DFT results

* bare Mo(110), Hf atom (bonded to 3 N and 5 C) of intact adsorbed HfCp(NMe2)3, coverage 0.89 per nm²: r²SCAN ΔSCF on r²SCAN+rVV10 geometries (remark: its lab check passed, but had no case like this; its calibration, in a metal, may not carry over; less sure for a transition metal in a compound) core-level Hf 4f7/2 binding energy (from the Fermi level, calibrated to one measured line) 15.76 eV
* a-HfO2 (6.7 F/nm²), surface Hf atom (bonded to 5 O and F; 3.2 Å below the surface's top heavy atom; one of 2 alike): PBEsol ΔSCF on r²SCAN+rVV10 geometries (remark: its lab check passed, but had no case like this; one small patch, and a learned potential made the glass; the surface is metastable, as it has a lower form; its calibration, in a metal, may not carry over; less sure for a transition metal in a compound) core-level Hf 4f7/2 binding energy (from the vacuum level, calibrated to one measured line) 22.16 eV
* silanol-terminated SiO2 (α-cristobalite, (101) face) with 4.9 single ≡Si–OH sites per nm², Hf atom (in Cl2HHfS; bonded to 2 Cl and S, and to 2 O of the surface) of the adsorbed product of the step O-HfCl3* + H2S → O-HfCl2(SH)* + HCl (earlier: HfCl4 binds at O-H and loses Cl as HCl), coverage 0.61 per nm²: HSE06 ΔSCF on r²SCAN+rVV10 geometries (remark: its lab check passed, but had no case like this; its calibration, in a metal, may not carry over; the product may have lower forms; less sure for a transition metal in a compound) core-level Hf 4f7/2 binding energy (from the vacuum level of the adsorbate-free surface, calibrated to one measured line) 22.99 eV
* β-Si3N4(0001) with 6.0 NH2 and 6.0 NH per nm², Hf atom (bonded to 4 O, and to N of the surface) of intact adsorbed Hf(OMe)4, coverage 0.67 per nm²: HSE06 ΔSCF on r²SCAN+rVV10 geometries (remark: its lab check passed, but had no case like this; its calibration, in a metal, may not carry over; less sure for a transition metal in a compound) core-level Hf 4f7/2 binding energy (from the vacuum level of the adsorbate-free surface, calibrated to one measured line) 20.18 eV
* (2×1)-reconstructed Si(100) surface with one Si–NH2 and one Si–H per dimer, all Si–NH2 on the same side of the row, Hf atom (in C9H24HfN3; bonded to 3 N, and to 2 N of the surface) of the adsorbed product of the step N-H* + Hf(NEtMe)4 → N-Hf(NEtMe)3* + HNEtMe, coverage 0.85 per nm²: HSE06 ΔSCF on r²SCAN+rVV10 geometries (remark: its lab check passed, but had no case like this; its calibration, in a metal, may not carry over; the product may have lower forms; less sure, as electrons probably drifted into a level that the hole pulls down; less sure for a transition metal in a compound) core-level Hf 4f7/2 binding energy (from the vacuum level of the adsorbate-free surface, calibrated to one measured line) 19.27 eV
* bare NiAl(110), Hf atom (bonded to 3 N and 5 C) of intact adsorbed HfCp(NMe2)3, coverage 1.08 per nm²: r²SCAN ΔSCF on r²SCAN+rVV10 geometries (remark: its lab check passed, but had no case like this; its calibration, in a metal, may not carry over; the hole is probably overscreened in this small cell; a charge-transfer final state, so the main line may lie higher; less sure for a transition metal in a compound) core-level Hf 4f7/2 binding energy (from the Fermi level, calibrated to one measured line) 16.38 eV
* hydroxylated α-Al2O3(0001), with 15.3 bridging OH per nm², Hf atom (in H2HfO2; bonded to 2 O, and to 3 O of the surface) of the adsorbed product of the step O-H* + O-Hf(OH)3* → (O)2Hf(OH)2* + H2O (earlier: HfCl4 binds at O-H and loses Cl as HCl, then H2O replaces the grafted group's Cl with OH, releasing HCl (three times)), coverage 0.73 per nm²: HSE06 ΔSCF on r²SCAN+rVV10 geometries (remark: its lab check passed, but had no case like this; its calibration, in a metal, may not carry over; the product may have lower forms; less sure for a transition metal in a compound) core-level Hf 4f7/2 binding energy (from the vacuum level of the adsorbate-free surface, calibrated to one measured line) 20.14 eV
* 0.25 ML O(fcc)/Ir(111)-(2×2), Hf atom (bonded to 4 N, and to O and Ir of the surface) of intact adsorbed Hf(NMe2)4, coverage 0.98 per nm²: RPBE ΔSCF on r²SCAN+rVV10 geometries (remark: its lab check passed, but had no case like this; its calibration, in a metal, may not carry over; less sure for a transition metal in a compound) core-level Hf 4f7/2 binding energy (from the Fermi level, calibrated to one measured line) 15.15 eV